Calculated properties

| compound | system | functional | remark | result |
|---|---|---|---|---|
| O_i near the amorphous SiO₂/amorphous InGaZnO₄ interface, model 2 | 4.0 Å deep in a-InGaZnO₄ from interface 2, coordination 2 In + 1 Zn (q = +1), 2 In + 1 Zn (q = -2) | DFT-r2SCAN | one site in one model; the glass itself may hold the carrier; the defect moves or rebonds away from this site; the same calculation in HSE06 missed its lab check | ε(+1/0) − E_VBM, a-InGaZnO₄ 0.26 eV |
| W_Ga near the a-HfO₂/a-InGaZnO₄ interface | 1.4 angstroms inside the InGaZnO₄ (amorphous) from interface 1 | HISS | one site in one model; one charge is only metastable; the glass itself may hold the carrier | ε(+1/0) − E_VBM, a-InGaZnO₄ 4.03 eV |
| Zn_Al near the a-Al₂O₃/a-InGaZnO₄ interface | 2.0 Å from interface 2 in a-Al₂O₃, coordinated by 4 O | TASK | one site in one model; one charge is only metastable; the glass itself may hold the carrier; involves a charge at which the stack's own anions bond to each other; not converged with the cell's size; the same calculation in HSE06 missed its lab check | ε(+1/0) − E_VBM, a-InGaZnO₄ -0.31 eV; ε(+1/-1) − E_VBM, a-InGaZnO₄ -0.03 eV |